{"compound": "Ge(100)-(2×1)-H with singly H-terminated dimer atoms", "system": "reaction Ge-H* + SiH2Cl2 → Ge-Cl* + SiH3Cl (ligand's swap with surface hydrogen), cell cross-section 1.28 nm² parallel to the surface", "method": "r2SCAN+rVV10", "d(Ge–Cl) at the TS (bond formed) [angstrom]": 2.73, "d(Si–H) at the TS (bond formed) [angstrom]": 1.54, "TS bond length of the Ge–H bond that is cleaved [angstrom]": 1.87, "TS bond length of the Si–Cl bond that is cleaved [angstrom]": 2.48, "lower bound on the magnitude of the imaginary frequency at the transition state [cm⁻¹]": 132}